Simulation summary

Within optPBE-vdW, a neutral tin vacancy (V_Sn) in SnCuCa [P31m] (27-site supercell, all Δμ = 0 relative to the elemental phases) (remark: doubtful: it includes the strain energy of another functional's geometry) is found to have a defect formation energy of 1.63 eV.